Q: What does r²SCAN+rVV10 on r²SCAN geometries give for one impact of a neutral 25 eV Ar atom on Si(111):H (one H per top Si atom) after exchange of 7.8 H per nm² for F (normal incidence, aimed 0.1 Å from the highest Si atom, on a line passing 0.10 Å from an F 1.6 Å above the top and 0.10 Å from an Si at the top, slab at 0 K, at the moment of greatest force on the projectile) (remark: not checked against measurements; one trajectory, not a mean)?
A: The relative potential energy (reference: substrate at rest, projectile far from the surface) is 12.16 eV.